Simulation summary

Y2PtAg (#225) | DFT-PBEsol (remark: without LO-TO splitting) | top zone-centre optical mode: 170 cm-1
NbMoSi (#189) | PET-OMAD-S (machine-learned potential) (remark: without LO-TO splitting) | top zone-centre optical mode: 453 cm-1
Sc3CoIn2 (#123) | PET-OMat-S (machine-learned potential) (remark: without LO-TO splitting) | top zone-centre optical mode: 269 cm-1
delta-AuSn (P63/mmc), +1% uniaxial strain along [1-100] | HISS (remark: doubtful: the k-mesh, or the interpolation on it, may be too coarse; without LO-TO splitting) | top zone-centre optical mode: 159 cm-1
Ba4MgTe5 (R-3m) | PET-OMAD-S (machine-learned potential) (remark: without LO-TO splitting) | top zone-centre optical mode: 201 cm-1
Ag10InSn (#12), +3% equibiaxial strain in (001) | DFT-r2SCAN (remark: without LO-TO splitting) | top zone-centre optical mode: 156 cm-1
LaHBrI (R3m), on the lattice of LaFBrI | r2SCAN+D3(BJ) (remark: without LO-TO splitting) | top zone-centre optical mode: 851 cm-1
Rb4LiH5 (#166) | PET-MAD-S 1.6+D3(BJ) (machine-learned potential) (remark: without LO-TO splitting) | top zone-centre optical mode: 851 cm-1
Pb3Ge5 (#25) | SevenNet-l3i5 (machine-learned potential) (remark: without LO-TO splitting) | top zone-centre optical mode: 221 cm-1
Nb3Ir5 (#38) | DFT-PBEsol (remark: without LO-TO splitting) | top zone-centre optical mode: 277 cm-1
ZrAlSe (#129) | DFT-PBEsol (remark: without LO-TO splitting) | top zone-centre optical mode: 387 cm-1
isokite (CaMgPO4F), applied [100]–[010] shear of +2.25% | DFT-r2SCAN (remark: without LO-TO splitting) | top zone-centre optical mode: 1066 cm-1